1. Zr2CrZn (space group P4/mmm): r2SCAN meta-GGA interband contribution to ε2 at 3 eV 17, interband contribution to ε2 at 5 eV 8.5
2. YRh2Si (space group Cmcm): r2SCAN meta-GGA interband contribution to ε2 at 3 eV 12, interband contribution to ε2 at 5 eV 7.6
3. Ta₅Ru (space group No. 123): r2SCAN meta-GGA interband contribution to ε2 at 0.5 eV 77, interband contribution to ε2 at 0.75 eV 44, interband contribution to ε2 at 1 eV 38, interband contribution to ε2 at 1.25 eV 31, interband contribution to ε2 at 1.5 eV 31, interband contribution to ε2 at 2 eV 23
4. BaMg₂Ga₆ (space group No. 71): r2SCAN meta-GGA interband contribution to ε2 at 0.5 eV 33, interband contribution to ε2 at 0.75 eV 29, interband contribution to ε2 at 1 eV 27, interband contribution to ε2 at 1.25 eV 26, interband contribution to ε2 at 1.5 eV 29, interband contribution to ε2 at 2 eV 31
5. Co₂Ni₉Ga (space group No. 123): r2SCAN meta-GGA interband contribution to ε2 at 3 eV 12, interband contribution to ε2 at 5 eV 4.5
6. Ni₆Si₂P (space group No. 189): r2SCAN meta-GGA interband contribution to ε2 at 0.5 eV 8.0, interband contribution to ε2 at 0.75 eV 14, interband contribution to ε2 at 1 eV 22, interband contribution to ε2 at 1.25 eV 30, interband contribution to ε2 at 1.5 eV 37, interband contribution to ε2 at 2 eV 24
7. Ca3Ag2Ge4 (space group C2/m): r2SCAN meta-GGA interband contribution to ε2 at 0.5 eV 29, interband contribution to ε2 at 0.75 eV 26, interband contribution to ε2 at 1 eV 17, interband contribution to ε2 at 1.25 eV 11, interband contribution to ε2 at 1.5 eV 12, interband contribution to ε2 at 2 eV 11
8. Cu₄Au₃Ga₂ (space group No. 12): r2SCAN meta-GGA interband contribution to ε2 at 3 eV 9.6, interband contribution to ε2 at 5 eV 5.6
9. Ho4PdGa12 (space group Im-3m): r2SCAN meta-GGA interband contribution to ε2 at 0.5 eV 117, interband contribution to ε2 at 0.75 eV 74, interband contribution to ε2 at 1 eV 57, interband contribution to ε2 at 1.25 eV 47, interband contribution to ε2 at 1.5 eV 37, interband contribution to ε2 at 2 eV 28
10. MnCoIr₂ (space group No. 119): r2SCAN meta-GGA interband contribution to ε2 at 3 eV 24, interband contribution to ε2 at 5 eV 7.6
11. Mg₄Rh (space group No. 87): r2SCAN meta-GGA interband contribution to ε2 at 0.5 eV 59, interband contribution to ε2 at 0.75 eV 42, interband contribution to ε2 at 1 eV 37, interband contribution to ε2 at 1.25 eV 25, interband contribution to ε2 at 1.5 eV 21, interband contribution to ε2 at 2 eV 15
12. Y₁₂Pd₅In (space group No. 71): r2SCAN meta-GGA interband contribution to ε2 at 3 eV 7.8, interband contribution to ε2 at 5 eV 7.3
13. Ca₂Ir₂Al₃ (space group No. 12): r2SCAN meta-GGA interband contribution to ε2 at 0.5 eV 66, interband contribution to ε2 at 0.75 eV 38, interband contribution to ε2 at 1 eV 30, interband contribution to ε2 at 1.25 eV 23, interband contribution to ε2 at 1.5 eV 19, interband contribution to ε2 at 2 eV 10
14. Mg6InGa (space group P4/mmm): r2SCAN meta-GGA interband contribution to ε2 at 0.5 eV 55, interband contribution to ε2 at 0.75 eV 29, interband contribution to ε2 at 1 eV 41, interband contribution to ε2 at 1.25 eV 57, interband contribution to ε2 at 1.5 eV 36, interband contribution to ε2 at 2 eV 16
15. Zr6SbN (space group R-3): r2SCAN meta-GGA interband contribution to ε2 at 0.5 eV 74, interband contribution to ε2 at 0.75 eV 46, interband contribution to ε2 at 1 eV 32, interband contribution to ε2 at 1.25 eV 25, interband contribution to ε2 at 1.5 eV 28, interband contribution to ε2 at 2 eV 20
16. Ta₆Mo₅Sb (space group No. 71): r2SCAN meta-GGA interband contribution to ε2 at 0.5 eV 66, interband contribution to ε2 at 0.75 eV 52, interband contribution to ε2 at 1 eV 40, interband contribution to ε2 at 1.25 eV 40, interband contribution to ε2 at 1.5 eV 39, interband contribution to ε2 at 2 eV 31